Compound, Symmetry, Case, Method, Result
In2AlGaS4, I-42m, -, DFT-PBEsol, density of states within about 0.2 eV of the Fermi energy 0.062 states/eV per atom
Mg6NbV2Pb3 intermetallic, #12, on the lattice of Mg6Ti2NbPb3, DFT (r2SCAN), lowest ω_opt(Γ) (< 0 if imaginary) 68.62 1/cm